Computed values

At the DFT (r2SCAN) level, V$_2$PdPt$_3$ (Pmm2, #25) shows a modulus of the V atomic spin moment with SO coupling of 1.19 μB.
At the hybrid DFT (HSE06) level, Ac$_2$Zr$_2$O$_7$ (Fd$\bar{3}$m, #227) shows a calculated band gap E$_g$ of 5.7 eV.
At the DFT (r2SCAN) level, C$_2$H$_8$MnN$_{10}$ (P2$_1$, #4) shows an antiferromagnetic transition temperature of 161 K, a mean-field transition temperature T$_{MF}$ of 226 K, a Weiss temperature of -231 K, a magnon bandwidth of 24 meV, a maximum spin wave speed c$_{max}$ of 14 km/s and a minimum spin-wave velocity of 9.7 km/s.
According to DFT (r2SCAN), Rb$_3$Tb$_2$DyO$_6$ (C2/m, #12) has an O 2p electron count per atom (filled states) of 5.1 and an occupied O 2p band centre relative to the VBM of -1.03 eV.
At the DFT (r2SCAN) level, ScMgPd2Al4 (Amm2) shows a mean Bader basin volume V$_{Bader}$ of Sc of 11.8 Å³, a mean Bader basin volume V$_{Bader}$ of Mg of 6.4 Å³, a mean Bader basin volume V$_{Bader}$ of Pd of 32.9 Å³ and a mean Bader basin volume V$_{Bader}$ of Al of 13.4 Å³.
At the DFT (r2SCAN) level, the 99Ru nuclear gamma resonance (NGR) spectrum of VFeRu (P$\bar{3}$m1, #164) shows a Ru Mössbauer isomer shift with respect to ruthenium metal of 0.12 mm/s, a ruthenium nuclear quadrupole coupling e²Qq of 0.19 mm/s, a principal EFG component V$_{zz}$ at the Ru site of 2.50 ×10²¹ V/m² and a Ru quadrupolar asymmetry parameter η$_Q$ of 0.00.
At the hybrid DFT (HSE06) level, Rb$_3$KMn$_2$Cl$_9$ (P$\bar{3}$m1, #164) shows a calculated band gap in one spin channel of 5.34 eV.
According to DFT (r2SCAN), Sr$_3$Zn$_2$Ga$_9$ (Immm, #71) has a lightness (L*) of 84, an a* of -1, a colour coordinate b* of 0.00 and a colour coordinate C* (CIELAB) of 1.
At the r²SCAN+U+rVV10 level, RbNaFeCl$_4$ (P2$_1$, #4) shows a formation energy relative to the convex hull of 63 meV atom⁻¹ and a D$_{calc}$ of 2.70 g cm⁻³.
At the DFT (r2SCAN) level, Y2Au4ZnIn (P4/mmm) shows a lightness (L*) of 89, an a* of -3, a colour coordinate b* of 19 and a colour coordinate C* (CIELAB) of 20.
According to DFT (r2SCAN), Zr$_3$NbRh$_2$ (P4/mmm, #123) has a calculated band gap E$_g$ of 0.0 eV.
At the DFT (r2SCAN) level, Cs$_2$CaP$_4$O$_{12}$ (I$\bar{4}$, #82) shows an E$_g$ (r2SCAN, no SOC) of 6.44 eV.